## K2BeGeSe4 in I-4
r2SCAN+rVV10 results
electron DOS effective mass: 4.8 m0
effective DOS Nc (T = 300 K): 2.6e+20 cm^-3
CB1–CB2 separation: 1.37 eV
effective mass (holes): 0.71 m0
hole DOS effective mass: 0.71 m0
Nv at 300 K: 1.5e+19 cm^-3